DFT results

Task: estimate the LDA result for Zn_Al (site 2 of 2) in Al2In3NAs4 [Cm, #8] (1/6 substitution) (remark: doubtful: it includes the strain energy of another functional's geometry).
Answer: substitutional energy 0.94 eV

Task: estimate the SevenNet-0 (machine-learned potential) result for Mo substituting for Hf (next to 2 C and 4 N) in Hf2CN [P-1] (1 in 16).
Answer: substitutional energy 3.19 eV